Cu1 Hf4 Pt1 [P4/mmm] | PBEsol (remark: without LO-TO splitting) | highest phonon wavenumber at q = 0 (without LO–TO splitting) 174 1/cm
Al1 C1 Zr3 [Pm-3m], on the lattice of Ti3AlC | N12 (remark: without LO-TO splitting) | highest phonon wavenumber at q = 0 (without LO–TO splitting) 861 1/cm
Al2 S1 Se2 [Cm] | r2SCAN (remark: without LO-TO splitting) | highest phonon wavenumber at q = 0 (without LO–TO splitting) 435 1/cm
In2BiSbS2 [Cm], -2% uniaxial strain along [010] | r2SCAN+D3(BJ) (remark: without LO-TO splitting) | highest phonon wavenumber at q = 0 (without LO–TO splitting) 280 1/cm
Ni2 Rh1 Ta1 [P4/mmm] | SevenNet-l3i5 (machine-learned potential) (remark: without LO-TO splitting) | highest phonon wavenumber at q = 0 (without LO–TO splitting) 236 1/cm
Al3 As2 Ga1 Sb2 [P3m1] | PET-OMat-S (machine-learned potential) (remark: without LO-TO splitting) | highest phonon wavenumber at q = 0 (without LO–TO splitting) 353 1/cm
In1 N3 Sc1 Y1 [P3m1] | SG4 (remark: without LO-TO splitting) | highest phonon wavenumber at q = 0 (without LO–TO splitting) 586 1/cm
CdZn2In2O6 [R3m], -1.5% biaxial strain in the (11-20) plane | HSE06 (remark: without LO-TO splitting) | highest phonon wavenumber at q = 0 (without LO–TO splitting) 686 1/cm
Nb2Pd3 [Immm], -1.5% uniaxial strain along [010] | PBEsol (remark: without LO-TO splitting) | highest phonon wavenumber at q = 0 (without LO–TO splitting) 216 1/cm
Al2 Se5 [C2/m], -3% uniaxial strain along [010], other dimensions held | HSE06+D3(BJ) (remark: without LO-TO splitting) | highest phonon wavenumber at q = 0 (without LO–TO splitting) 476 1/cm
ZrPd2O6 [P-31m], -1% uniaxial strain along [1-100] | PBEsol (remark: without LO-TO splitting) | highest phonon wavenumber at q = 0 (without LO–TO splitting) 720 1/cm
C1 N2 Ta3 V3 [P3m1] | PET-OMAD-S (machine-learned potential) (remark: without LO-TO splitting) | highest phonon wavenumber at q = 0 (without LO–TO splitting) 685 1/cm
zincblende cadmium selenide, -1.6% uniaxial strain along [111] | PBEsol (remark: without LO-TO splitting) | highest phonon wavenumber at q = 0 (without LO–TO splitting) 170 1/cm [experimental value: unstrained CdSe (zincblende, F-43m): zone-centre TO phonon 169 cm⁻¹ (300 K)]
Cd2 In1 N1 [R-3m] | PBEsol (remark: without LO-TO splitting) | highest phonon wavenumber at q = 0 (without LO–TO splitting) 351 1/cm
MnFeB2 [Imm2] | r2SCAN (remark: without LO-TO splitting) | highest phonon wavenumber at q = 0 (without LO–TO splitting) 894 1/cm
Ga3 S1 Se1 [P2/m] | PBEsol (remark: without LO-TO splitting) | highest phonon wavenumber at q = 0 (without LO–TO splitting) 209 1/cm